Calculated properties

monoclinic SrPu4O12 (C2/m, monoclinic) | r2SCAN | energy above hull (E_hull): 121 meV/atom | atomisation energy per atom: 5.72 eV per atom | mass density: 7.26 g/cc | SOC-corrected formation energy: -2.934 eV per atom
monoclinic CsRbCO3 (C2/c, monoclinic) | r2SCAN | energy above hull (E_hull): 0.0 meV/atom | atomisation energy per atom: 4.81 eV per atom | mass density: 4.05 g/cc
orthorhombic Rb5HCl4 (Immm, orthorhombic) | r2SCAN+rVV10 | energy above hull (E_hull): 13 meV/atom | atomisation energy per atom: 3.04 eV per atom | mass density: 2.81 g/cc
monoclinic AgGa2VO6 (C2/c, monoclinic) | r2SCAN | energy above hull (E_hull): 74 meV/atom | atomisation energy per atom: 4.92 eV per atom | mass density: 4.81 g/cc